Simulation summary

r2SCAN+rVV10 run on adsorbate-free Co(0001), etch step CHF3(g) → CHF2 (on 2 Co) + F (on 3 Co) (CHF3 breaking its C-F bond), surface unit cell of 0.84 nm² finished: interatomic F-C distance in the activated complex (bond cleaved by the reaction) = 1.96 angstrom, ω_imag at the TS, lower bound on its absolute value = 413 cm^-1
PBE0-D3(BJ)//ωB97X-D3(BJ) run on electron-impact production of Br⁺ from gaseous PBr with neutral P and 2 free electrons in the final state (remark: not checked against measurements) finished: thermochemical threshold Eth(0 K) = 14.66 eV
optB88-vdW//rev-vdW-DF2 run on the reaction CCCCC* → CCCC* + C* on Rh(211) (remark: the same calculation in rev-vdW-DF2 missed its lab check) finished: energy barrier for the surface reaction from the adsorbed initial state = 1.15 eV
HSE06-D3//r2SCAN+rVV10 run on aniline adsorbed on bare monoclinic WO3(001), undissociated, 0.92 molecules/nm² finished: ΔE_ads (negative means binding) = -1.50 eV
LDA run on TiO2 (anatase, 8 f.u.) with Ti partially replaced by 4 Ga and 4 Sb, most stable configuration found, fully relaxed cell (remark: the same calculation in r2SCAN+rVV10 missed its lab check; these methods wrongly put other TiO2 phases below rutile) finished: ΔE_tot w.r.t. the rutile-type phase = 242.1 meV per formula unit
r2SCAN+rVV10 run on substrate-free ZrO2 film 3 cation layers thick, cut parallel to the (111) plane of the monoclinic P21/c crystal, 4 O replaced by 2 F apiece on each surface per 49 Å² cell (remark: not checked against measurements) finished: cation layer 1–2 spacing (surface layer = 1, avg. of both sides) = 2.849 angstrom
rev-vdW-DF2//r2SCAN+rVV10 run on (0001) surface of β-Si3N4 terminated by NH2 (6.0 nm⁻²) and NH (6.0 nm⁻²), etch step (*N)2(*NH)Zr(NH2) + HCl(g) → (*N)2(*NH)ZrCl + NH3(g) (HCl replacing NH2; Zr in place of the reacting Si atom; the site also has a dative bond to *NH), 1.50 nm² supercell (remark: r2SCAN+rVV10 missed its lab check on barriers; a barrierless path may exist; a higher saddle may lie on the way; the saddle covers only a later part of the step; the saddle covers only part of the step; the saddle may be that of another motion) finished: reverse activation energy relative to the adsorbed products = 0.26 eV
BEEF-vdW on rescaled rev-vdW-DF2 geometries run on atomic carbon adsorbed on the Co–Si-terminated (110) surface of CoSi2, lowest-energy site at a coverage of 1.2 C/nm² (remark: the same calculation in rev-vdW-DF2 missed its lab check on pure metals) finished: adsorption energy of carbon with respect to gaseous CH4 less 2 H2 (negative values are exothermic) = 2.42 eV
transition-state theory on r2SCAN+rVV10 run on amorphous HfO2 with 6.7 OH/nm², reaction C5H13O3Si* + H* → C5H14O3Si at a full inhibitor layer of trimethoxy(propyl)silane (bound by Si(nPr)(OMe)3 + H* → SiC5H13O2* + CH4O; 2.5 per nm²), 1.19 nm² surface unit cell (remark: this method missed its lab check on layers' densities and losses; a higher saddle may lie on the way; one patch of a glass that a learned potential made; the loss may only thin the layer) finished: log10(r_net / s⁻¹) per site at 150 °C, competing reactions neglected = -3.9, log10(r_net / s⁻¹) per site at 250 °C, competing reactions neglected = 1.1, log10(r_net / s⁻¹) per site at 350 °C, competing reactions neglected = 4.4, log10(r_net / s⁻¹) per site at 450 °C, competing reactions neglected = 6.5
transition-state theory on r2SCAN+rVV10 run on amorphous TiO2 with 4.1 OH/nm², reaction C4H9S* + H2O → BuSH + OH* at a full inhibitor layer of butanethiol (bound by BuSH + OH* → C4H9S* + H2O; 2.7 per nm²), 10 Pa gas pressure, 1.46 nm² cell (remark: this method missed its lab check on layers' densities and losses; one patch of a glass that a learned potential made; the loss may only thin the layer) finished: log10(r_net / s⁻¹) per site at 150 °C, competing reactions neglected = 4.3, log10(r_net / s⁻¹) per site at 250 °C, competing reactions neglected = 3.8, log10(r_net / s⁻¹) per site at 350 °C, competing reactions neglected = 3.4, log10(r_net / s⁻¹) per site at 450 °C, competing reactions neglected = 3.1
r2SCAN run on wurtzite GaN with La on 16.7% of the cation sites, (0001) film at +3% biaxial strain, one quasi-random Ga40La8N48 cell, uniform polarization reversal through the layered hexagonal structure (remark: not checked against measurements) finished: polarization switching barrier = 357.7 meV per formula unit, ΔE between final and initial polarization states, E_final − E_initial, with dopants kept on their original sites = 4.8 meV per formula unit, half the switched polarization along c = 108.6 μC/cm²
PBEsol ΔSCF on r2SCAN+rVV10 geometries run on clean (110) surface of molybdenum, surface Mo atom (bonded to 10 Mo, and to O of the adsorbate; level with the adsorbate-free surface's top heavy atom; one of 2 alike) beside reacted SOCl2 (split into S (on Mo), O (on Mo) and 2 × Cl (on Mo)), at a coverage of 0.89/nm² (remark: other products may be lower) finished: Mo 3d5/2 core-level binding energy relative to EF (calibrated against one experimental peak) = 227.84 eV, ΔEB(Mo 3d5/2) relative to the substrate line = -0.06 eV
r2SCAN run on L12 Al3Lu(111) under a thin melt-quenched SiO2 layer, layer areal density 40 atoms/nm², average of 2 samples, 120 Å² in-plane cell (remark: not checked against measurements; a learned potential made the layer) finished: share of surface-reflected electrons that conserve k∥ = 0.36, interband share of electron reflection = 0.42
transition-state theory on r2SCAN+rVV10 run on amorphous SiO2 with 4.1 OH/nm², reaction [C4H10O2Si]H* + HfCp(NMe2)3 → [C4H10O2Si]Hf(C5H5)(NMe2)2* + HNMe2 (HfCp(NMe2)3 = (cyclopentadienyl)tris(dimethylamido)hafnium) at a full inhibitor layer of butyltrihydroxysilane (bound by Si(nBu)(OH)3 + H* → SiC4H11O2* + H2O; 2.8 per nm²), less one molecule per cell,, 10 Pa gas pressure, 1.45 nm² cell (remark: not checked against measurements; one patch of a glass that a learned potential made; the slab has a lower form; with estimated vibrations) finished: log10 of the backward rate constant (s⁻¹) at 250 °C = 6.6, log10 of the reaction probability at 250 °C = 0.0
DD-PBE0 run on vacant O site in amorphous In–Ga–Zn oxide (In:Ga:Zn = 4:1:1), EF at the CBM, referenced to ½O2 (remark: a learned potential made the glass; not checked against measurements) finished: spread (σ) between samples of the formation energy at the lowest-energy site, charge state +2 = 0.35 eV, spread (σ) between samples of the formation energy at the lowest-energy site, charge state 0 = 0.15 eV
HSE06-D3(BJ) on r2SCAN+rVV10 geometries run on antiparallel bilayer ZrSe2 sliding from AbC AcB to AbC BaC stacking, anion positions in capital letters, lowest atomic plane first (remark: not checked against measurements) finished: change in the vacuum-to-vacuum electric potential difference, top minus bottom = -110.8 mV, switchable out-of-plane polarization P_2D (half the absolute change in dipole per area) = 0.490 pC/m